Simulation summary

Task: estimate the r2SCAN+D3(BJ) result for a barium atom occupying a calcium lattice site in cubic calcium metasilicate perovskite (Pm-3m, no. 221) (1 in 8).
Answer: energy of substitution 2.26 eV

Q: What does SevenNet-l3i5 (machine-learned potential) give for NiZnAl4 (I4_1/amd, no. 141)?
A: The lowest zone-center optical phonon frequency (negative if imaginary) is 101.0 cm^-1.

Task: estimate the PBEsol result for Zn2C2P3N (Cc, no. 9).
Answer: electron band mass 0.41 m_0

Q: What does r2SCAN+D3(BJ)-ATM give for the (100) surface of NbRh2Zn (I4/mmm) (8.1 Å film)?
A: The surface energy is 2.68 J m⁻².

Task: estimate the r²SCAN result for a bromine atom occupying a sulfur lattice site in ordered Cd0.5Hg0.5S0.25Se0.75 (Pm, no. 6) (1 in 4).
Answer: length of lattice vector a 7.095 angstrom, b 4.360 angstrom, c lattice constant 7.537 angstrom, avg. dopant–NN distance (4 neighbors) 2.978 angstrom and volumetric strain based on volume per atom 3.001 %

Task: estimate the HSE06 result for the neutral magnesium vacancy in Ba2Mg3Ag (R-3m, no. 166) (24-atom cell, from the pure elements) (remark: doubtful: it includes the strain energy of another functional's geometry).
Answer: defect formation energy 0.76 eV

Q: What does r2SCAN+SOC give for BaPt3As (Cmcm, no. 63) (remark: doubtful: it includes the strain energy of another functional's geometry)?
A: The formation energy per atom is -0.68 eV per atom.

Task: estimate the HSE06 result for RbMgRhCl6 (P312, no. 149).
Answer: calculated Eg^dir 3.663 eV

Q: What does r²SCAN give for the neutral antimony vacancy (site 1 of 4) in ordered InAs0.2Sb0.8 (Cm, no. 8) (30-atom cell, from the pure elements) (remark: doubtful)?
A: The defect formation energy is 2.50 eV.

Task: estimate the r2SCAN+rVV10 result for a nitrogen atom occupying an oxygen lattice site (4-fold site) in KSbP2O8 (R-3, no. 148) (1 in 32) (remark: doubtful: it includes the strain energy of another functional's geometry).
Answer: energy of substitution 5.89 eV

Q: What does rev-vdW-DF2 give for an isolated sheet of silicon monotelluride (R-3m, no. 166) (3 layers)?
A: The cleavage energy Ecl is 0.36 J m⁻².

Q: What does PBEsol give for Ga substituting for Al in MgAlNO (Pca21) (12.5% Ga)?
A: The calculated widest gap in the density of states around EF is 2.764 eV and the calculated E_LUMO − E_HOMO is 2.764 eV.

Task: estimate the mBEEF result for BaCa2Au2 (Cmc2_1, no. 36) (remark: doubtful: it includes the strain energy of another functional's geometry).
Answer: formation energy per atom -0.70 eV per atom

Q: What does LDA give for the (001) surface of LiCaAs (Pnma, no. 62) (15.7 Å film)?
A: The calculated E_gap is 0.77 eV.

Task: estimate the PET-OMat-S (machine-learned potential) result for TiVRuSi2 (Pmc2_1, no. 26).
Answer: G_VRH 103.8 GPa, VRH Young's modulus 259.9 GPa, largest normal-mode wavenumber at the simulation cell's Brillouin-zone center 456.4 cm^-1, νH 0.252, polycrystalline longitudinal sound velocity 7.216 km s⁻¹ and transverse sound velocity vt of the polycrystalline aggregate 4.155 km s⁻¹

Q: What does PBEsol give for SrIrCuO5 (C2/c) (remark: doubtful)?
A: The volume is 12.6 Å3/atom.

Q: What does r²SCAN give for a thin film exposing the (110) face of Mg2Cr2O7 (about 15 Å thick (on the ordered crystal's own axes), with Se for the outermost O)?
A: The net magnetic moment μ is 0.30 Bohr magnetons per atom.

Q: What does PET-OMat-S+D3(BJ) (machine-learned potential) give for an yttrium atom occupying a magnesium lattice site (site 3 of 3) in ordered Mg0.375Zn0.625O (R3m, no. 160) (1 in 9)?
A: The energy of substitution is -0.77 eV.

Task: estimate the HSE06 result for a (100) film of Zr2PtSi2Ge (about 8 Å thick (on the ordered crystal's own axes), with Ti for the outermost Ge) (remark: doubtful: this k-mesh is coarse for a metal).
Answer: WF 3.91 eV

Q: What does PET-OMAD-S (machine-learned potential) give for a magnesium atom occupying an indium lattice site (site 2 of 2) in In3BiTe4 (Pmmn, no. 59) (1 in 12)?
A: The energy of substitution is -1.00 eV.

Task: estimate the HSE06 result for Na2PtS2 (Cmc2_1, no. 36).
Answer: calculated widest gap in the density of states around EF 2.253 eV and calculated E_LUMO − E_HOMO 2.253 eV

Task: estimate the r²SCAN result for the neutral vanadium vacancy (14-fold site) in V6Ga2C (I4/mmm, no. 139) (36-atom cell) (remark: doubtful: the result may have an error that comes from the set-up or the analysis).
Answer: average outward relaxation of the first-neighbor shell around the defect -0.168 angstrom

Task: estimate the SevenNet-0 (machine-learned potential) result for a silicon atom occupying a phosphorus lattice site in cobalt phosphoselenide (Pca2_1, no. 29) (1 in 8).
Answer: energy of substitution 0.02 eV

Task: estimate the HSE06 result for a rhenium atom occupying a platinum lattice site in PtCu3 (Pm-3m, no. 221) (1 in 8).
Answer: energy of substitution 3.64 eV

Task: estimate the r²SCAN result for the (11-20) surface of NiAuAgIn2 (P3m1, no. 156) (8.8 Å film).
Answer: average nearest-neighbour interatomic distance 2.653 angstrom, vertical distance between the film's topmost and bottommost nuclei 7.255 angstrom and min. internuclear distance 2.569 angstrom

Task: estimate the PBEsol result for the (100) surface of tetragonal zircon bismuth vanadate (11.0 Å film).
Answer: CBM depth below vacuum 4.97 eV

Q: What does r²SCAN give for a gallium atom occupying an aluminum lattice site (site 4 of 4) in TiAg2Al9 (P4/mmm, no. 123) (11.1% Ga)?
A: The length of lattice vector a is 3.958 angstrom, the c lattice constant is 12.46 angstrom, the avg. dopant–NN distance (12 neighbors) is 2.881 angstrom and the volumetric strain based on volume per atom is 0.394 %.

Task: estimate the PBEsol result for inverse Heusler Fe2CoGe.
Answer: formation energy per atom -0.21 eV per atom

Task: estimate the SOGGA11 result for an arsenic atom occupying a selenium lattice site in ordered WS0.5Se0.5Te (P3m1, no. 156) (1 in 4) (remark: doubtful: it includes the strain energy of another functional's geometry).
Answer: energy of substitution 1.49 eV

Task: estimate the PBEsol result for the neutral gallium vacancy (site 2 of 5) in InGa5AlAs7 (R3m, no. 160) (42-atom cell, from the pure elements) (remark: doubtful).
Answer: defect formation energy 3.25 eV

Q: What does PBEsol give for the neutral sulfur vacancy in GdTlS2 (R-3m, no. 166) (28-atom cell)?
A: The total spin moment ms of the cell is 49 μB and the largest single-site spin moment (m_max) is 6.908 μB.

Task: estimate the r²SCAN result for Mg4In2N (I4_1/amd, no. 141).
Answer: density of states within about 0.4 eV of the Fermi energy 0.157 states/eV per atom